First-principles data

Formula, Symmetry, Case, Method, Remark, Result
AlGa3Ge4Pt4, "P-43m, cubic", +2% uniaxial strain parallel to [001], CHGNet 0.3.0 (machine-learned potential), -, E_strain -0.287 meV/atom; applied uniaxial stress (σ > 0 for tension) -0.393 GPa
CsO4Se, "P-1, triclinic", -, MACE-MPA-0 (machine-learned potential), -, ΔHf -1.13 eV/atom
Cd3Te5Zn2, "I-4m2, tetragonal", -, DFT (PBEsol), doubtful, static k value 11.9
Ag2MgSe4Si, "I-42m, tetragonal", -3% uniaxial strain parallel to [001], HSE06 hybrid DFT, -, lowest zone-center optical phonon frequency (negative if imaginary) 42.07 cm⁻¹